First-principles data

Task: estimate the r²SCAN+rVV10 result for a shorted FeCAP made of (001)-oriented Pca21 ZrO₂ and (111)-oriented, titanium-terminated TiN electrodes (8 cation planes thick, rock-salt TiN strained to fit the film, abrupt single-domain model, polarization counted from cubic fluorite, polarized from bottom to top, with one O moved from the film's outermost layer into the electrode at the top interface, one per 80 Å², neutral cell, planes counted from the interface that the polarization points away from) (remark: not checked against measurements; an electrode reconstructed; the defect may be spread over several sites).
Answer: Fermi-level-referenced band shift from the defect at cation plane 1 0.01 eV, Fermi-level-referenced band shift from the defect at cation plane 2 0.04 eV, Fermi-level-referenced band shift from the defect at cation plane 3 0.07 eV, Fermi-level-referenced band shift from the defect at cation plane 4 0.10 eV, Fermi-level-referenced band shift from the defect at cation plane 5 0.13 eV and Fermi-level-referenced band shift from the defect at cation plane 6 0.16 eV